CuMg(SO4)2 (P21/c)
functional: r2SCAN+U
shear modulus: 44 GPa
tensile modulus: 109 GPa